Computed values

| formula | case | theory | remark | quadrupole coupling C_Q of ¹¹⁵In [MHz] |
|---|---|---|---|---|
| amorphous InGaZnO4 of low density (5.53 g/cm³) | In atom (bonded to 5 O; 2.52 Å from the defect) at an O vacancy holding one H (charge +1; as H on metal; the missing O was bonded to 1 In and 2 Zn; nearest metals Zn at 1.5 Å, Zn at 1.6 Å, In at 2.5 Å, Ga at 2.9 Å and Zn at 3.4 Å) | HSE06 on r²SCAN geometries | such values missed their lab check, which had only other elements; a learned potential made the glass | 156 |